{"formula": "CdHg4SeTe4", "sg": "Imm2", "case": "-2% biaxial strain in the (001) plane", "xc": "r²SCAN", "d_max from Cd to its first coordination shell [Å]": 2.844, "lattice strain perpendicular to the (001) planes [%]": 2.766}
{"formula": "Cd5 P1 Ru6", "sg": "Immm, orthorhombic", "case": "at 10 gigapascals", "xc": "r²SCAN", "d_max from Cd to its first coordination shell [Å]": 3.288, "(V − V_0)/V_0 [%]": -5.865}
{"formula": "Cd3 Mg1 O4", "sg": "Pmmm, orthorhombic", "case": "biaxially strained by -1.5% in the (001) plane", "xc": "HSE06", "d_max from Cd to its first coordination shell [Å]": 2.439, "lattice strain perpendicular to the (001) planes [%]": 1.403}
{"formula": "Ca2 Cd3 Cu2", "sg": "C2/m, monoclinic", "case": "biaxially strained by -0.8% in the (001) plane", "xc": "r²SCAN", "d_max from Cd to its first coordination shell [Å]": 3.395, "lattice strain perpendicular to the (001) planes [%]": 0.776}
{"formula": "Ag2 Cd1 S2 Se2 Si1", "sg": "C2, monoclinic", "case": "biaxially strained by -1.6% in the (001) plane", "xc": "HSE06", "d_max from Cd to its first coordination shell [Å]": 2.666}
{"formula": "Cd1 Pb3 Se1 Te3", "sg": "Cm, monoclinic", "case": "at 6 gigapascals", "xc": "HSE06", "d_max from Cd to its first coordination shell [Å]": 3.081, "(V − V_0)/V_0 [%]": -11.34}
{"formula": "Cd5 S1 Se1 Te3", "sg": "Cm, monoclinic", "case": "biaxially strained by +1.5% in the (001) plane", "xc": "HSE06", "d_max from Cd to its first coordination shell [Å]": 2.859, "lattice strain perpendicular to the (001) planes [%]": -1.968}
{"formula": "CdZrSi2O7", "sg": "C2", "case": "-3% uniaxial strain along [100]", "xc": "HSE06", "d_max from Cd to its first coordination shell [Å]": 2.266, "strain averaged over the two transverse directions [%]": 0.991}